Simulation summary

Li2IrSb (F-43m); WC; energy of formation -0.4 eV/atom
beta-strontium cyanamide; PBEsol; lowest optical phonon at the zone centre (negative if imaginary) 202.9 cm⁻¹; mean lattice thermal conductivity at 300 K 9.423 W/(m K); lattice thermal conductivity across the c axis at 300 K 9.074 W/(m K); lattice thermal conductivity along the c axis at 300 K 10.12 W/(m K); mean lattice thermal conductivity at 300 K with a single isotope of each element 9.458 W/(m K)
ZnYAl4 (P-3m1), on the lattice of MgYAl4; HSE12s; density of states within about 0.4 eV of the Fermi level 0.407 states/eV per atom
Tl2Te5 (thallium telluride) (I4/m, #87); r2SCAN (remark: doubtful); mean electron mass 0.26 m_e